Compound  Symmetry  Method  Result
Co$_{2}$FeCl$_{6}$  Ibam  r²SCAN+U+rVV10  number of electrons in occupied 3d states per Co atom 7.2; band center ε_3d − E$_{VBM}$ of occupied Co states -3.66 eV; number of electrons in occupied 3d states per Fe atom 6.2; band center ε_3d − E$_{VBM}$ of occupied Fe states -3.59 eV; number of electrons in occupied 3p states per Cl atom 5.6; band center ε_3p − E$_{VBM}$ of occupied Cl states -2.78 eV
RbSnBr$_{2}$F  P2$_{1}$/m  r²SCAN+rVV10  number of electrons in occupied 4p states per Br atom 5.5; band center ε_4p − E$_{VBM}$ of occupied Br states -1.98 eV; number of electrons in occupied 2p states per F atom 5.7; band center ε_2p − E$_{VBM}$ of occupied F states -4.17 eV
Fe$_{2}$Pd$_{4}$Au$_{3}$  C2/m  DFT (r2SCAN)  number of electrons in occupied 3d states per Fe atom 6.4; Fe 3d-band center vs. E$_{F}$ (occupied states) -3.62 eV; number of electrons in occupied 4d states per Pd atom 9.4; Pd 4d-band center vs. E$_{F}$ (occupied states) -2.75 eV; number of electrons in occupied 5d states per Au atom 9.7; Au 5d-band center vs. E$_{F}$ (occupied states) -4.61 eV
La$_{21}$Fe$_{8}$Sn$_{7}$C$_{12}$  Fm-3m  DFT (r2SCAN)  number of electrons in occupied 5s states per Sn atom 1.4; Sn 5s-band center vs. E$_{F}$ (occupied states) -6.63 eV; number of electrons in occupied 5p states per Sn atom 3.2; Sn 5p-band center vs. E$_{F}$ (occupied states) -1.19 eV; number of electrons in occupied 2p states per C atom 3.3; C 2p-band center vs. E$_{F}$ (occupied states) -2.94 eV
BaMgRu2Ge2  P4mm  DFT (r2SCAN)  number of electrons in occupied 4p states per Ge atom 3.1; Ge 4p-band center vs. E$_{F}$ (occupied states) -3.00 eV
Hf$_{2}$InN  P6$_{3}$/mmc  DFT (r2SCAN)  number of electrons in occupied 2p states per N atom 4.0; N 2p-band center vs. E$_{F}$ (occupied states) -5.99 eV
orthorhombic osmium(VI) fluoride  -  r²SCAN+rVV10  number of electrons in occupied 5d states per Os atom 4.7; band center ε_5d − E$_{VBM}$ of occupied Os states -5.70 eV; number of electrons in occupied 2p states per F atom 5.4; band center ε_2p − E$_{VBM}$ of occupied F states -4.18 eV
La3Co3In  Cmcm  DFT (r2SCAN)  number of electrons in occupied 5d states per La atom 2.3; La 5d-band center vs. E$_{F}$ (occupied states) -1.79 eV; number of electrons in occupied 4f states per La atom 0.2; La 4f-band center vs. E$_{F}$ (occupied states) -1.25 eV; number of electrons in occupied 3d states per Co atom 7.8; Co 3d-band center vs. E$_{F}$ (occupied states) -1.94 eV
CaRu$_{2}$Sb$_{2}$  I4/mmm  DFT (r2SCAN)  number of electrons in occupied 4d states per Ru atom 7.7; Ru 4d-band center vs. E$_{F}$ (occupied states) -2.24 eV; number of electrons in occupied 5s states per Sb atom 1.6; Sb 5s-band center vs. E$_{F}$ (occupied states) -10.38 eV; number of electrons in occupied 5p states per Sb atom 3.5; Sb 5p-band center vs. E$_{F}$ (occupied states) -4.08 eV
Th$_{5}$Sb$_{4}$As  R-3m  r²SCAN+rVV10  number of electrons in occupied 6d states per Th atom 2.8; number of electrons in occupied 5f states per Th atom 0.5; Th 5f-band center vs. E$_{F}$ (occupied states) -1.71 eV; number of electrons in occupied 5s states per Sb atom 1.4; Sb 5s-band center vs. E$_{F}$ (occupied states) -9.68 eV; number of electrons in occupied 5p states per Sb atom 3.6
YScZn$_{10}$  Pmmm  DFT (r2SCAN)  number of electrons in occupied 4d states per Y atom 2.9; Y 4d-band center vs. E$_{F}$ (occupied states) -2.20 eV; number of electrons in occupied 3d states per Sc atom 2.2; Sc 3d-band center vs. E$_{F}$ (occupied states) -1.64 eV; number of electrons in occupied 3d states per Zn atom 10; Zn 3d-band center vs. E$_{F}$ (occupied states) -7.81 eV
Pd7Bi2Se2  C2/m  DFT (r2SCAN)  number of electrons in occupied 4p states per Se atom 4.3; Se 4p-band center vs. E$_{F}$ (occupied states) -4.51 eV
Hf$_{4}$Zr$_{3}$In  Immm  DFT (r2SCAN)  number of electrons in occupied 5d states per Hf atom 3.0; Hf 5d-band center vs. E$_{F}$ (occupied states) -1.50 eV; number of electrons in occupied 4d states per Zr atom 3.1; Zr 4d-band center vs. E$_{F}$ (occupied states) -1.47 eV; number of electrons in occupied 5s states per In atom 1.1; In 5s-band center vs. E$_{F}$ (occupied states) -6.25 eV
Pt$_{3}$Tl$_{2}$  P6$_{3}$/mmc  DFT (r2SCAN)  number of electrons in occupied 5d states per Pt atom 9.0; Pt 5d-band center vs. E$_{F}$ (occupied states) -2.95 eV; number of electrons in occupied 6s states per Tl atom 1.4; Tl 6s-band center vs. E$_{F}$ (occupied states) -6.77 eV; number of electrons in occupied 6p states per Tl atom 1.8; Tl 6p-band center vs. E$_{F}$ (occupied states) -3.98 eV
Y$_{7}$Ga$_{3}$N$_{2}$  Cmmm  DFT (r2SCAN)  number of electrons in occupied 2p states per N atom 4.1; N 2p-band center vs. E$_{F}$ (occupied states) -3.99 eV
CaCuScTe$_{2}$Se  Cmcm  DFT (r2SCAN)  number of electrons in occupied 5p states per Te atom 4.9; band center ε_5p − E$_{VBM}$ of occupied Te states -2.77 eV; number of electrons in occupied 4p states per Se atom 5.0; band center ε_4p − E$_{VBM}$ of occupied Se states -3.69 eV